We ran r2SCAN+rVV10 on a C atom (in C6H16HfN2; bonded to 3 H and N; C-N 1.44 Å) of reacted Hf(NEtMe)4 (split into C6H16HfN2 (on O and Si) and 2 × C3H8N (on Si)) on amorphous SiO2 after drying, with 1.4 free OH/nm² and exposed, strained Si centers (surface coverage 0.69 nm⁻²) (remark: one small patch, and a learned potential made the glass; the surface is metastable, as it has a lower form; other products may be lower) and found that its d_min(C–H) is 1.09 Å, its longest C–H bond length is 1.10 Å and its height along the surface normal, measured from the adsorbate-free slab's topmost heavy atom is 3.3 Å.
When a C atom (bonded to 3 H and N; one of 2 alike) of intact adsorbed HNMe2 on Ru(0001), with a quarter layer of O in hcp hollows (2×2) (coverage 0.99 per nm²) is calculated with r2SCAN+rVV10, the d_min(C–H) is 1.09 Å, the longest C–H bond length is 1.10 Å, the C-N bond distance is 1.48 Å and the height along the surface normal, measured from the adsorbate-free slab's topmost heavy atom is 1.8 Å.
We ran r2SCAN+rVV10 on a C atom (bonded to 3 H and Al, and to Ru of the surface; one of 2 alike) of intact adsorbed AlMe3 on pristine RuAl(110) (surface coverage 1.00 nm⁻²) and found that its d_min(C–H) is 1.09 Å, its longest C–H bond length is 1.11 Å, its C-Al bond distance is 2.13 Å, its bond length between adsorbate C and surface Ru is 2.33 Å and its height along the surface normal, measured from the adsorbate-free slab's topmost heavy atom is 2.5 Å.
We ran r2SCAN+rVV10 on a C atom (in C3H9Si; bonded to 3 H and Si, and to Ti of the surface) of reacted SiMe3Cl (split into C3H9Si (on Si and Ti) and Cl (on Ti)) on bare C54-TiSi2(001) (coverage 0.64 per nm²) (remark: the thin slab distorts; the surface is metastable, as it has a lower form; other products may be lower) and found that its d_min(C–H) is 1.09 Å, its longest C–H bond length is 1.10 Å, its C-Si bond distance is 1.90 Å, its bond length between adsorbate C and surface Ti is 2.65 Å and its height along the surface normal, measured from the adsorbate-free slab's topmost heavy atom is 2.6 Å.
We ran r2SCAN+rVV10 on a C atom (bonded to 3 H and C; one of 6 alike) of gaseous triisopropylaluminium (Al(iPr)3) (free gas-phase molecule) and found that its d_min(C–H) is 1.09 Å, its longest C–H bond length is 1.10 Å and its length of the C–C bond is 1.53 Å.
We ran r2SCAN+rVV10 on a C atom (in CH3; bonded to 3 H, and to Al of the surface) of reacted SiHMe3 (split into C2H7Si (on Al and O) and CH3 (on Al)) on Al2O3(0001) (α phase, clean surface) (surface coverage 0.73 nm⁻²) (remark: other products may be lower) and found that its d_min(C–H) is 1.09 Å, its longest C–H bond length is 1.10 Å, its bond length between adsorbate C and surface Al is 1.97 Å and its height along the surface normal, measured from the adsorbate-free slab's topmost heavy atom is 2.6 Å.
We ran r2SCAN+rVV10 on a C atom (bonded to 2 H, C and Zn, and to Zn of the surface) of intact adsorbed ZnEt2 on bare amorphous InGaZnO4 (coverage 0.86 per nm²) (remark: one small patch, and a learned potential made the glass; at best metastable, as a reacted form is lower) and found that its d_min(C–H) is 1.10 Å, its longest C–H bond length is 1.11 Å, its length of the C–C bond is 1.53 Å, its C-Zn bond distance is 2.11 Å, its bond length between adsorbate C and surface Zn is 2.14 Å and its height along the surface normal, measured from the adsorbate-free slab's topmost heavy atom is 0.6 Å.
When a C atom (bonded to 3 H and C; one of 2 alike) of intact adsorbed iPrOH on bare Ir(111) (coverage 0.98 per nm²) is calculated with r2SCAN+rVV10, the d_min(C–H) is 1.09 Å, the longest C–H bond length is 1.10 Å, the length of the C–C bond is 1.51 Å and the height along the surface normal, measured from the adsorbate-free slab's topmost heavy atom is 3.5 Å.
We ran r2SCAN+rVV10 on a C atom (bonded to 3 H and Al; one of 3 alike) of intact adsorbed AlMe3 on Si(100)-(2×1), with one OH and one H on each dimer, and every OH on the same side of the row (coverage 0.85 per nm²) (remark: at best metastable, as a reacted form is lower) and found that its d_min(C–H) is 1.09 Å, its longest C–H bond length is 1.10 Å, its C-Al bond distance is 1.98 Å and its height along the surface normal, measured from the adsorbate-free slab's topmost heavy atom is 1.0 Å.
We ran r2SCAN+rVV10 on a C atom (in C6H18HfN3; bonded to 3 H and N; one of 6 alike) of reacted Hf(NMe2)4 (split into C6H18HfN3 (on Hf and O) and C2H7N (with H from the slab, with no bond to the surface)) on hydroxylated monoclinic HfO2 (-111) facet with 2.3 terminal OH and 2.3 μ-OH groups per nm² (surface coverage 0.76 nm⁻²) (remark: other products may be lower) and found that its d_min(C–H) is 1.09 Å, its longest C–H bond length is 1.10 Å, its C-N bond distance is 1.45 Å and its height along the surface normal, measured from the adsorbate-free slab's topmost heavy atom is 4.0 Å.
When a C atom (in C11H13Hf; bonded to 3 H and Hf, and to Mo of the surface) of reacted HfCp2Me2 (split into C11H13Hf (on Mo) and CH3 (on Mo)) on clean Mo(110) surface (surface coverage 0.89 nm⁻²) is calculated with r2SCAN+rVV10 (remark: other products may be lower), the d_min(C–H) is 1.09 Å, the longest C–H bond length is 1.17 Å, the C-Hf bond distance is 2.30 Å, the bond length between adsorbate C and surface Mo is 2.50 Å and the height along the surface normal, measured from the adsorbate-free slab's topmost heavy atom is 2.5 Å.